First-principles data

Q: What does LDA give for a neutral cesium monovacancy (V_Cs) (site 1 of 2) in Cs3KCl4 [Cmmm] (32-atom cell, μi = μi(pure element))?
A: The E_form is 5.64 eV.

Task: estimate the SevenNet-0+D3(BJ) (machine-learned potential) result for ScTiTaO6 [P42nm].
Answer: bulk elastic modulus 206 GPa

Task: estimate the rev-vdW-DF2 result for Sn3Se2S4 [Cm] (remark: doubtful).
Answer: electron effective mass m* 0.40 m₀

Q: What does r²SCAN give for FePt2(10-10) surface [P-62m] (6.4 Å slab)?
A: The average nearest-neighbor distance ⟨dNN⟩ is 2.597 Å, the film thickness t from the outermost nuclear positions is 4.582 Å and the shortest interatomic distance is 2.524 Å.

Q: What does GGA-PBEsol give for Ti4Fe2Ir4Pd2Zn3Ga [Fmm2]?
A: The mean atomic volume is 13.5 Å³/atom.

Task: estimate the BEEF-vdW result for a neutral tellurium monovacancy (V_Te) (next to 3 W) in TaW3Se5Te3 [Pm] (24 atoms per supercell).
Answer: DOS near EF (about ±0.4 eV) 0.374 states/eV per atom

Task: estimate the r²SCAN result for SrMg2PtGe(100) surface [I4mm] (4.4 Å slab) (remark: doubtful).
Answer: DOS near EF (about ±0.2 eV) 0.438 states/eV per atom

Task: estimate the PET-OMat-S (machine-learned potential) result for rhombohedral dysprosium oxyfluoride(0001) surface (6.3 Å slab).
Answer: surface energy γ 1.03 J/m^2

Q: What does r2SCAN+D3(BJ) give for Hf2TaTe6 [C2/m]?
A: The lattice parameter a is 17.82 Å, the length of lattice vector b is 3.856 Å, the unit cell dimension c is 8.287 Å, the crystallographic density Dx is 8.026 g/cm^3, the average nearest-neighbor distance ⟨dNN⟩ is 2.835 Å and the lattice angle β of the conventional cell is 108.7 deg.

Q: What does HSE give for FrMnBr3 [P63/mmc] (remark: not the ground state)?
A: The lattice parameter a is 7.863 Å, the unit cell dimension c is 6.621 Å, the crystallographic density Dx is 4.850 g/cm^3, the average nearest-neighbor distance ⟨dNN⟩ is 2.948 Å and the shortest interatomic distance is 2.702 Å.

Task: estimate the GGA-PBEsol result for Y2SnS [I41/amd].
Answer: E_form -1.41 eV per atom

Q: What does r2SCAN+D3(BJ)-ATM+SOC give for a neutral tantalum monovacancy (V_Ta) (6-fold site) in Ta2WCN2 [P1] (36-atom cell, μi = μi(pure element)) (remark: doubtful: it includes the strain energy of another functional's geometry)?
A: The E_form is 4.67 eV.

Q: What does HSE give for a gallium dopant on a palladium site (Ga_Pd) (site 2 of 2) in palladium pyrophosphate [C2/c] (1 out of 8)?
A: The energy of substitution is -2.15 eV.

Q: What does PET-OMat-S+D3(BJ) (machine-learned potential) give for a neutral N vacancy (next to 3 Ga, 1 Sc and 2 Y) in YScGa2N4 [P2/m] (32-atom cell, from the pure elements)?
A: The E_form is 2.72 eV.

Q: What does r²SCAN give for a neutral Se-on-S antisite in Cs4SSe [R-3m] (24-atom cell, from the pure elements)?
A: The E_form is -0.12 eV.

Task: estimate the r²SCAN result for a neutral oxygen monovacancy (V_O) (site 1 of 3) in nickel diselenite [C2/c] (32 atoms per supercell).
Answer: net μ_spin per cell 0.000 μ_B and largest local magnetic moment (spin contribution) 1.698 μ_B